bixbyite In2O3 in Ia-3, Al on In's site next to Zn on In's site | DFT (r2SCAN) | transition level above valence band (0/-1): 0.55 eV
Ba3In2P4 in C2/c, Ba antisite on the In site | r²SCAN+rVV10 with HSE06 band edges | transition level above valence band (+1/-1): 0.65 eV | transition level below conduction band (+1/-1): 1.17 eV
B4O11Sc2Sr2 in P-1, substitutional N on the O site, at (0, 0, 0), Wyckoff 1a | r²SCAN with HSE06 band edges (remark: further charges may be stable) | transition level above valence band (0/-1): 2.61 eV | transition level below conduction band (0/-1): 3.85 eV
CsSe3TbZn in Cmcm, Se monovacancy, on the 8f position with (x, y, z) = (0, 0.38, 0.56) | DD-RSH-CAM (remark: further charges may be stable; 4f levels left out) | transition level above valence band (+2/+1): 1.76 eV | transition level below conduction band (+2/+1): 1.82 eV | transition level above valence band (+1/0): 1.85 eV | transition level below conduction band (+1/0): 1.73 eV
monoclinic HfO2 in P21/c, S on O's site next to interstitial Li | DFT (r2SCAN) (remark: some electrons of S_O–Li_i(0) may be the host's own; some electrons of S_O–Li_i(-1) may be the host's own; a level of S_O–Li_i may be missing) | transition level above valence band (0/-1): 4.49 eV
AlN (aluminum nitride), Si–Zr complex (Si_Al–Zr_Al) | PBE0 (remark: the host may rearrange around Si_Al–Zr_Al(-1); the host may rearrange around Si_Al–Zr_Al(-2)) | transition level above valence band (-1/-2): 5.72 eV
N6Sc5Y in C2/m, substitutional S on the N site, 4i position, fractional coordinates 0.26, 0, 0.74 | hybrid DFT (HSE06) (remark: further charges may be stable) | transition level above valence band (+1/0): 0.95 eV | transition level below conduction band (+1/0): 0.00 eV
As3NSn2Zn2 in C2, substitutional Al on the Zn site | hybrid DFT (HSE06) (remark: further charges may be stable) | transition level above valence band (+1/0): 0.28 eV | transition level below conduction band (+1/0): 0.00 eV